compound & system & theory & remark & lower bound on log10(r$_{uptake}$ on Cu(111) / r$_{uptake}$ on SiO$_2$) at 150 °C & lower bound on log10(r$_{uptake}$ on Cu(111) / r$_{uptake}$ on SiO$_2$) at 250 °C & lower bound on log10(r$_{uptake}$ on Cu(111) / r$_{uptake}$ on SiO$_2$) at 350 °C & upper limit of log10 of the uptake rate on Cu(111) over that on SiO$_2$ at 150 °C & upper limit of log10 of the uptake rate on Cu(111) over that on SiO$_2$ at 250 °C & upper limit of log10 of the uptake rate on Cu(111) over that on SiO$_2$ at 350 °C \\
\hline
pristine Cu(111) compared to a-SiO$_2$ with a surface OH density of 4.1 per nm² & initial uptake of trichloro(cyclopentadienyl)hafnium after the inhibitor bis(dimethylamino)dimethylsilane (100 Pa; a layer with a one-molecule gap in each cell wherever it stays), precursor at 10 Pa & transition-state theory on optB88-vdW//r2SCAN+rVV10 (no better than guessing on published processes) & r2SCAN+rVV10 missed its lab check on sticking probabilities; first steps on ideal surfaces, not a film's selectivity; one patch of a glass that a learned potential made; the limits are for a further step that takes 1 s or no time; the slab has a lower form; this approach missed its lab check on selectivity; uptake on SiO2 may be too high & -6.8 & -7.8 & -8.6 & 2.1 & 2.5 & 2.3 \\